HSE06 run on orthorhombic Hf₃SiC (No. 63), (110) slab, 6.5-Å-thick slab finished: DOS near E_F (about ±0.2 eV) = 0.325 states/eV per atom
r2SCAN run on IrCu3 (P4/nmm), (100) surface, 6.7 Å film finished: DOS near E_F (about ±0.2 eV) = 0.726 states/eV per atom
HSE06 run on cubic Mn₂AuS₄ (No. 227), Cu_Au center, on 1 of 4 sublattice sites finished: total magnetic moment per cell = 27.95 μ_B, max. atomic spin moment m_s = 3.722 μ_B
MS-PBEl run on L12 TaIr3 (Pm-3m), (311) surface, 5.9 Å film (remark: doubtful: it includes the strain energy of another functional's geometry) finished: E_surf = 3.7 J/m²